First-principles data

At the r2SCAN+rVV10 level, Li2In4AlAs3Se4 in C2, #5 shows a density of 4.77 g/cm³, an energy above competing phases of 23 meV/atom and a cohesive energy of 3.47 eV/atom.
According to hybrid DFT (HSE06), Cs2Zn3Sn2 in I213, #199 has a net moment of 0.00 μB per atom.
At the DFT (r2SCAN) level, AcPaO4 in R-3m, #166 shows a net moment of 0.00 μB per atom.
According to DFT (PBEsol), Ba5Pd4S2 in Immm, #71 has a computed band gap of 0.00 eV.
According to DFT (r2SCAN), ZnCo3S4 in P3m1, #156 has a net moment of 0.00 μB per atom.
At the DFT (r2SCAN) level, Sc4O5F2 in I4cm, #108 shows a volume of 11.6 Å³ per atom.
At the hybrid DFT (HSE06) level, phosphonium bromide (PH4Br) in P4/nmm, #129 shows a computed least direct gap of 5.42 eV and a computed band gap with spin-orbit coupling of 5.14 eV.
According to DFT (r2SCAN), Cs2Bi2V2WO12 in C2/c, #15 has a net moment of 0.00 μB per atom.
At the DFT (r2SCAN) level, LiMnFeSiN4 in I-4, #82 shows an energy of formation of -0.59 eV per atom.
At the hybrid DFT (HSE06) level, arsenic triselenide (As2Se3) in C2/m, #12 shows a complexity factor of the holes in HSE06 of 7.5, a hole mass in HSE06, in the lightest direction of 0.42 mₑ, a hole mass in HSE06, in the heaviest direction of 1.57 mₑ, a least vertical distance from the holes' band to the next, near its edge, in HSE06 of 0.18 eV, an assured complexity factor of the holes in HSE06 of 2.7 and an assured density-of-states mass of the holes in HSE06 of 0.88 mₑ.
According to HSEsol, Ge15Si3Se28S8 in Pmm2, #25 has a computed band gap with spin-orbit coupling of 1.09 eV, a density of 4.54 g/cm³ and an energy above competing phases of 65 meV/atom.
At the DFT (r2SCAN) level, MnPt3O8 in P2/m, #10 (remark: without scattering by spins) shows a lattice thermal conductivity along a at 300 K by the Boltzmann equation in r2SCAN of 15.63 W/(m K), a lattice thermal conductivity along b at 300 K by the Boltzmann equation in r2SCAN of 57.13 W/(m K), a lattice thermal conductivity along c at 300 K by the Boltzmann equation in r2SCAN of 24.88 W/(m K), a mean lattice thermal conductivity with one isotope of each element at 300 K by the Boltzmann equation in r2SCAN of 32.77 W/(m K) and a lattice thermal conductivity in its best direction at 300 K by the Boltzmann equation in r2SCAN of 57.13 W/(m K).